Computed values

Task: estimate the HSE06 on r²SCAN geometries result for a Zn atom (bonded to 4 O at 1.86 to 2.04 Å) in low-density amorphous structure of InGaZnO₄ at 5.53 grams per cubic centimetre (pristine, quenched model 8) (remark: such values missed their lab check; a learned potential made the glass).
Answer: ⁶⁷Zn NMR quadrupolar coupling parameter C_Q -28.7 MHz

Task: estimate the HSE06 on r²SCAN geometries result for an In atom (bonded to 5 O; 2.49 Å from the defect) at interstitial H (charge -1; as a hydroxyl; nearest metals Ga at 2.4 Å, In at 2.5 Å, In at 2.8 Å, Ga at 2.9 Å and Ga at 3.0 Å) in amorphous In-Ga-O with In:Ga = 1:2 (remark: such values missed their lab check, which had only other elements; a learned potential made the glass; it may ionize in a larger cell; metals trap two of the electrons, and in HSE06 such forms are almost never as stable as charge +1).
Answer: ¹¹⁵In quadrupole coupling C_Q (eQV_zz/h) -360 MHz